melt-quenched amorphous InGaZnO4 (quench rate 270 K/ps), O atom (bonded to 2 In and 2 Zn at 1.93 to 2.26 Å), defect-free, quenched sample 8; r2SCAN with semicore states (remark: such values missed their lab check; a learned potential made the glass); C_Q (e²qQ/h) of ¹⁷O: -1.52 MHz